## cubic Al1 Ni1 (space group Pm-3m), step along [011] on the Al-terminated (100) surface, unreconstructed, one layer high, from the vicinal (3 -1 1) surface with terraces 6.1 Å wide, lowest-energy edge termination in PBEsol at midway chemical potentials, whose least coordinated atom is Al with 7 neighbours, with 1 fewer Al atom per period than the crystal and its terraces would have, for the Ni atom with 13 neighbours within 2.98 Å
PBEsol results
outward displacement from the bulk site (normal to the vicinal surface): -0.02 Å
mean change in its bond lengths from the bulk: -0.1 %
centre of its occupied d states (relative to the Fermi level): -2.35 eV

## fluorinated α-Al2O3(0001), with 15.3 bridging F per nm², after adsorbing 4.4 HF per nm², 1.37 nm² cell
r2SCAN+rVV10 results
remark: a rebuilt layer, which a real surface needn't reach
mean Bader charge (added H bonded to 1 O): 0.68 e
mean H-O bond length (added H bonded to 1 O): 1.021 Å

## bare W(110), reaction SiH2(NEt2)2 → SiH(NEt2)2* + H* (SiH2(NEt2)2 = bis(diethylamino)silane) at a full inhibitor layer of (dimethylamino)trimethylsilane (bound by SiMe3(NMe2) → SiC5H14N* + ½ H2; 2.0 per nm²), 1.48 nm² cell
optB88-vdW//r2SCAN+rVV10 results
remark: not checked against measurements; the inhibitors move aside, over an unknown barrier
reaction energy (from the separated reactants to the adsorbed products): -1.32 eV

## CuAu-I ordered InGaAs2 (space group P-4m2), antisite As on the In sublattice, ordered alloy, lowest-energy configuration for each charge state
HSE06 results
remark: not checked against measurements
relaxation volume (charge +1, Fermi level at the valence band top): -1.5 Å³
relaxation volume (charge +1, Fermi level at the conduction band bottom): 15.1 Å³
slope of the formation energy with tensile biaxial strain in the (001) plane (charge +1, Fermi level at the valence band top): -28 meV/%
slope of the formation energy with tensile strain under uniaxial stress along [100] of the tetragonal cell (charge +1, Fermi level at the valence band top): -14 meV/%

## Nd-doped wurtzite GaN with Nd on 16.7% of cation sites, 0 GPa, Ga40Nd8N48 quasirandom supercell, single configuration
r2SCAN+rVV10 results
volume per cation site: 25.04 Å³
c/a ratio: 1.605
mean internal parameter u: 0.3806

## Si (space group Fd-3m), ordered alloy with Sb substituting for 1 of 16 Si atoms, cell formula Si15Sb, SG F-43m, charge 0, shear plane (111), shear direction [11-2], other σij = 0
r2SCAN results
strain normal to the plane (at 42% shear strain): -1.4 %
strain normal to the plane (at 44.2% shear strain): -1.8 %
strain normal to the plane (at 45.5% shear strain): -2.0 %
strain normal to the plane (at 47.2% shear strain): -2.5 %
strain normal to the plane (at 49% shear strain): -3.1 %

## Zr-doped t-HfO2 (P42/nmc) at 50% of cation sites, with dopants filling successive neighbouring cation planes perpendicular to the polar-phase b axis, no external stress, supercell composition Hf16Zr16O64
HSE06 on r2SCAN+rVV10 geometries results
remark: the same calculation in r2SCAN+rVV10 missed its lab check
energy relative to the polar Pca21 phase: 54.3 meV per formula unit

## Ruddlesden-Popper Sr2TiO4, (001) film clamped to the lattice of LaNiO3, space group I4/mmm, the ideal Ruddlesden-Popper cell's axes a ≤ b, single domain at 0 K and fixed strain
PBEsol results
remark: the same calculation in r2SCAN+rVV10 missed its lab check
permittivity between fields of ±1 MV/cm (normal to the film): 23.2
polarization induced by 1 MV/cm (normal to the film): 1.96 μC/cm²
energy density stored at 1 MV/cm (normal to the film): 0.98 J/cm³

## C dangling bond (backed by three Si, a C adatom over a second-layer C) near the interface of nitrided SiO2 on the polar faces of 4H-SiC, 0.5 Å into the amorphous SiO2 from interface 1, the Si face, (0001), of 4H-SiC against nitrided SiO2, total charge 0, reaction: C• + H2 → C-H + H
RPBE + transition-state theory with a kT/h prefactor results
remark: one path at one site in one model; the same calculation in HSE06 missed its lab check
log10 of the zero-point-corrected forward rate per second (at 125 °C): 9.3
log10 of the zero-point-corrected forward rate per second (at 400 °C): 11.0
log10 of the zero-point-corrected reverse rate per second (at 125 °C): 10.2
log10 of the zero-point-corrected reverse rate per second (at 400 °C): 11.6

## free pair of neutral potassium and rhodium atoms, lowest-lying state found, rV(r)/(Z_1Z_2) in atomic units
scalar-relativistic r2SCAN results
remark: not checked against measurements
screening function (0.6 Å apart): 0.0426
screening function (0.7 Å apart): 0.0296
screening function (0.8 Å apart): 0.0198
screening function (0.9 Å apart): 0.0132
screening function (1 Å apart): 0.00900
screening function (1.1 Å apart): 0.00619

## uncovered (111) face of rhodium, C atom (in CH3In; bonded to 3 H and In) of reacted InMe3 (split into CH3In (on Rh) and 2 × CH3 (on Rh)), surface concentration Γ = 1.01 nm⁻²
RPBE ΔSCF on r2SCAN+rVV10 geometries results
remark: its lab check passed, but had no case like this; other products may be lower; a charge-transfer final state, so the main line may lie higher
core-level C 1s binding energy (from the Fermi level, calibrated to one measured line): 283.78 eV

## aqueous reaction with reactants Si(NH2)2(SiH3)(NHSiH3) and H2O and products SiH3(NH2) and Si(OH)(NH2)2(SiH3), 1 molar in pure water, molecules treated as undissociated, explicit solvent omitted
PBE0-D3(BJ)/SMD//B3LYP-D4 results
remark: checked against only a few measurements
Gibbs energy of reaction at 25 °C: -36.5 kJ/mol

## cubic Cu (space group Fm-3m), step-edge kink (close-packed B step with triangular microfacets) on the (111) facet, derived from the unreconstructed high-index (13 15 7) face with one kink every 8.8 Å and 7.3 Å wide terraces
r2SCAN+rVV10 on rescaled PBEsol geometries results
remark: this method missed its lab check; not converged with the slab's thickness or the k-mesh
kink formation energy: 152 meV
mean distance between thermal kinks (estimated at 25 °C for independent kinks): 46 nm
mean distance between thermal kinks (estimated at 200 °C for independent kinks): 5.5 nm
mean distance between thermal kinks (estimated at 400 °C for independent kinks): 2.0 nm

## rhombohedral Ga1 In1 O4 Zn1 (space group R3m), Re dopant on a Ga site
HSE06 results
distance from the Re atom to its nearest neighbour, O (charge +1): 1.90 Å
displacement of the Re atom from the lattice site (charge +1): 0.16 Å
distance from the Re atom to its nearest neighbour, O (charge 0): 1.99 Å
displacement of the Re atom from the lattice site (charge 0): 0.26 Å

## orthorhombic N2 O1 Si2 (space group Cmc21), defect pair of a Si vacancy defect and a N vacancy defect, lowest-energy configuration for each charge state
r2SCAN results
remark: the supercell may bias an open shell's anisotropy; not checked against measurements
slope of the formation energy with tensile biaxial strain in the (001) plane (charge 0): -26 meV/%
slope of the formation energy with tensile strain under uniaxial stress along [100] (charge 0): -72 meV/%

## gaseous PdH2, name: palladium dihydride
ωB97M-V//ωB97X-D3(BJ) results
remark: not checked against measurements; spin-contaminated
anion vertical detachment energy: 2.64 eV

## the aqueous cleavage of the Si-N bond of Si(OSiH3)2(OH)-NHSiH3 (a cluster model of silicon oxynitride) by water, 3 further explicit waters, in pure water, associative path
ωB97M-V/SMD//B3LYP-D4 results
remark: this method missed its lab check; ωB97M-V's Si-N barriers are far below those from measured etch rates
Gibbs energy barrier at 25 °C (largest rise from the reactants or any minimum reached first): 83.1 kJ/mol
log10 of the Eyring rate per bond in s⁻¹ (25 °C, in pure water): -1.8

## pseudomorphic Mo film on Rh(100), 3 ML thick
r2SCAN+rVV10 results
work function: 4.78 eV
shortest distance from the first layer to substrate Rh: 2.69 Å
Bader charge per atom of the first layer: 0.39 e
magnitude of the top layer's Hirshfeld spin moment per atom: 0.00 μB
top layer's d-band centre relative to the Fermi level: -0.19 eV

## alpha-quartz SiO2 (space group P3221), Sn on Si's site next to interstitial F, charge 0, spin 1/2, about C1 symmetry, nucleus: F with 1 Sn at 2.02 Å and 1 O at 2.06 Å, part of the defect, 2.06 Å from the atom with the most spin
HSE06 results
remark: HSE06, which gave the structure, may spread the hole too far; in a test radical the isotropic part was over 25% off the all-electron value
principal ¹⁹F hyperfine value (smallest in size): -238 MHz
principal ¹⁹F hyperfine value (middle in size): -241 MHz
principal ¹⁹F hyperfine value (largest in size): 1315 MHz
core-polarization part of the isotropic ¹⁹F hyperfine coupling: -370 MHz

## solid-state SiH3I, 4 formula units per primitive cell of the P21/c molecular crystal
rev-vdW-DF2 results
remark: this method missed its lab check on differences between like compounds; probably too high, as the crystal has no thermal expansion or disorder
sublimation entropy at 298 K and 1 bar: 149 J/(mol K)

## interstitial H in amorphous In-Ga-Zn oxide (In:Ga:Zn = 1:4:1), 174-atom sample no. 3
HSE06 + transition-state theory with r2SCAN prefactors results
remark: a learned potential made the glass; the activation energy is too high, to judge by measurements
log10 of the defect's diffusivity in cm²/s (charge +1, at 100 °C): -19.5
log10 of the defect's diffusivity in cm²/s (charge +1, at 200 °C): -15.7
log10 of the defect's diffusivity in cm²/s (charge +1, at 300 °C): -13.3
log10 of the defect's diffusivity in cm²/s (charge +1, at 400 °C): -11.6

## clean (101) facet of anatase-phase TiO2, ordered monolayer of the thiol C11H22S (R-SH → RS* + H*, R = undec-10-enyl, H* on a surface anion), molecules packed at 5.17 per nm², 2 to a cell
rev-vdW-DF2 results
remark: this kind of calculation missed its lab check; protons moved, so the layer isn't quite the equation's product
monolayer thickness (from the uncoated surface's top atom to the molecules', not counting H): 13.9 Å

## Si dangling bond back-bonded to two N and one O near the Si4O5N2/Si(001) interface, 4.1 Å into the amorphous Si4O5N2 from interface 1, total charge 0, reaction: Si-F + H2O → Si-OH + HF
r2SCAN results
remark: one path at one site in one model; an end point may not be fully relaxed; not checked against measurements
forward barrier: 1.73 eV

## reaction Zr(N(CH3)2)2(Cp)* → Zr(N(CH3)2)(Cp)* + N(CH3)2* on Si-terminated ZrSi2(021) (axes c < a < b)
harmonic transition-state theory on rev-vdW-DF2 results
remark: this method missed its lab check on barriers; the barrier may be far too high, as the path may not begin at the reactant's lowest pose
log10 of the forward rate constant in s⁻¹ (200 °C): 9.8
log10 of the forward rate constant in s⁻¹ (300 °C): 10.4
log10 of the forward rate constant in s⁻¹ (400 °C): 10.8
log10 of the backward rate constant in s⁻¹ (300 °C, per site at unit coverages): 2.7

## 1T-RhTe2 (space group P-3m1), r2SCAN structure
r2SCAN results
remark: without dispersion, so weakly bound layers or chains may lie too far apart
mean Fermi velocity: 6.97 ×10⁵ m/s

## SiO2 on Si(111), Si atom (bonded to 4 Si at 2.34 to 2.35 Å; 2.6 Å from the defect's centre; 1.3 Å into the Si from the interface) at interstitial H (charge -1; 3.0 Å into the Si from the interface) in a stack
PBEsol ΔSCF on HSE06 geometries results
remark: atoms' shifts narrowly missed their lab check; one small model of the interface; the frozen core made Si's shifts 12% too large in test molecules
core-level Si 2p binding-energy shift (relative to the mean line inside the Si without the defect): -0.63 eV
initial-state part of the Si 2p shift (relative to the mean line inside the Si without the defect): -0.70 eV
final-state (screening) part of the Si 2p shift (relative to the mean line inside the Si without the defect): 0.07 eV

## amorphous HfO2 with 6.7 OH per nm², bis(ethylcyclopentadienyl)ruthenium adsorbed on a full inhibitor layer of acetylacetone (enol) (bound by Hacac + OH* → C5H7O2* + H2O; 3.3 per nm²), 1.19 nm² cell, gas at 10 Pa
transition-state theory on ωB97M-V//r2SCAN+rVV10 results
remark: not checked against measurements; crowded by its periodic images; one patch of a glass that a learned potential made; with estimated vibrations
log10 of the equilibrium fractional coverage by the intact molecule, ignoring reactions (250 °C): -6.1

## α-Si3N4, Ir dopant on a Si site, at the 6c position, 4 × N at ⟨d⟩ = 1.74 Å
r2SCAN results
remark: the spin is unsure
unpaired electrons (charge +2): 1
unpaired electrons (charge +1): 0.0
unpaired electrons (charge 0): 1
unpaired electrons (charge -2): 1
unpaired electrons (charge -3): 0.0
unpaired electrons (charge -4): 1

## cubic SrTiO3 (space group Pm-3m), Mg on Ti's site, in the growth that favours it most, with chemical potentials relative to the elements of -4.85 eV for Mg and -8.87 eV for Ti
r2SCAN with HSE06 band edges results
remark: not checked against measurements
formation energy with Fermi level at valence band top (charge 0): 2.62 eV
formation energy with Fermi level at valence band top (charge -2): 3.40 eV
formation energy with Fermi level in mid gap: 0.07 eV

## defective monoclinic HfO2 (P21/c) containing non-charge-compensated O vacancies, 3.12% of O sites, no external stress, supercell composition Hf32O62
r2SCAN+rVV10 results
density: 10.192 g/cm³
effective polar phonon frequency: 351 cm-1

## gas-phase reaction Rh(C5Me5)(cod) + NH3 → Rh(NH2)(cod) + C5Me5H, cod: 1,5-cyclooctadiene
PBE0-D3(BJ) results
remark: not checked against measurements
reaction enthalpy at 298 K: 217.6 kJ/mol
reaction entropy at 298 K and 1 bar: 53 J/(mol K)

## alpha-AlF3 (01-12), 5-fold coordinated site, reaction AlH2* + F* + H2(g) → AlH3* + HF(g) at a top Al atom (originally bonded to 5 F), periodic surface cell, 1.92 nm² in area
r2SCAN+rVV10 results
remark: not checked against measurements
reaction energy of the ligand's uptake: 2.38 eV